According to r²SCAN+rVV10, Xe (No. 194) has a structural energy difference ΔE relative to the fcc phase of -0.04 meV per atom.